crystal & symmetry & case & theory & result & experiment \\
\hline
Ga$_7$ZnTe$_8$ & No. 160 & - & DFT (r2SCAN) & magnetic moment 0.00 μB per atom & - \\
lead metavanadate & No. 12 & - & r2SCAN+rVV10 & density 5.45 g/cm³; energy above competing phases 12 meV/atom; cohesive energy 5.67 eV/atom & PbV2O6 (Pnma): density = 5.88 g/cm³ \\
PtTl & P6/mmm & - & DFT (r2SCAN) & magnetic moment 0.00 μB per atom & - \\
ordered Sn$_{0.5}$Ge$_{0.5}$S & No. 10 & - & rev-vdW-DF2 & magnetic moment 0.00 μB per atom & - \\
RbSb$_4$O$_6$I & No. 191 & - & HSE06 with spin-orbit coupling & band gap with spin-orbit coupling in HSE06 3.12 eV; spin splitting at the valence edge in HSE06 0.000 meV; Rashba coefficient of the valence edge in HSE06 0.00 eV Å; spin splitting at the conduction edge in HSE06 0.000 meV; Rashba coefficient of the conduction edge in HSE06 0.00 eV Å; valley splitting of the valence edge in HSE06 0.000 meV & - \\
Ge$_6$XeO$_{12}$ & No. 217 & gap: HSE06 & the Bethe-Salpeter equation (on r2SCAN's bands) & binding energy of the lowest singlet exciton by the Bethe-Salpeter equation 0.956 eV; height of the first bright exciton above the lowest singlet 0.000 meV; total oscillator strength of the first bright exciton 0.22 per nm³; best-polarised oscillator strength of the first bright exciton 0.2 per nm³; height of the lowest singlet exciton above the lowest triplet 429.0 meV & - \\
Cd$_2$Rb$_3$Cl$_2$F$_5$ & No. 139 & - & DFT (r2SCAN) & magnetic moment 0.00 μB per atom & - \\
tetragonal WSi2 & I4/mmm & (101) surface & DFT-PBE & work function 5.02 eV & WSi2 (I4/mmm): work function = 4.62 eV \\